We ran EAM (force field) on Fe6PtNi2 (P-3m1) and found that its elastic stiffness constant C44 is 37.53 GPa, its VRH Poisson's ratio is 0.374, its polycrystalline longitudinal sound velocity is 4.363 km/s, its polycrystalline shear wave velocity is 1.955 km/s and its Debye temperature Θ_D from the average sound velocity is 288.7 K.